Simulation summary

1. wurtzite GaN (P63mc, hexagonal), defect pair of a magnesium dopant on a gallium site and a lithium dopant on a gallium site, charge -1, spin 1, about Cs symmetry, nucleus: Ga with 4 N at 1.92 to 1.96 Å, 5.13 Å from the atom with the most spin: HSE06 hybrid DFT ⁶⁹Ga quadrupolar coupling constant CQ 13.9 MHz, EFG asymmetry (Vxx − Vyy)/Vzz 0.48, Voronoi spin population of the atom -0.005 electrons, s-orbital spin population in the atom's PAW sphere -0.005 electrons, p contribution to the site's PAW-sphere spin magnetisation -0.011 electrons, d contribution to the site's PAW-sphere spin magnetisation 0.010 electrons
2. β-Ga2O3, titanium dopant on a gallium site, charge 0, spin 1/2, on the Ga site with 6 O at a mean 2.00 Å, about Cs symmetry, nucleus: Ga with 4 O at 1.83 to 1.87 Å, 3.32 Å from the atom with the most spin: PBEsol on HSE06 geometries ⁶⁹Ga quadrupolar coupling constant CQ 15.9 MHz, Voronoi spin population of the atom 0.003 electrons